Compound; Symmetry; Case; Method; Remark; Result
4H-silicon carbide; P6_3mc, hexagonal; chlorine-for-carbon substitution (Cl_{C}), 4H polytype, charge +2, spin 1/2, on the hexagonal site of C, about Cs symmetry, nucleus: C with 4 Si at 1.83 to 1.90 Å, 1.83 Å from the atom with the most spin, mean of 2 alike; DD-PBE0 on HSE06 geometries; -; "¹³C Fermi contact term a 14.4 MHz; ¹³C anisotropic hyperfine parameter b (A∥ = a + 2b) 2.21 MHz; local spin population from Voronoi analysis 0.026 electrons"
carbon (C); Fd-3m, cubic; oxygen–vacancy pair (O_{C}–v_{C}), charge 0, spin 1, about C3v symmetry, nucleus: C with 4 C at 1.50 to 1.56 Å, 1.5 Å from the atom with the most spin, mean of 6 alike; r2SCAN on HSE06 geometries; in a test radical the isotropic part was over 25% off the all-electron value; "¹³C Fermi contact term a -7.01 MHz; ¹³C anisotropic hyperfine parameter b (A∥ = a + 2b) 1.14 MHz"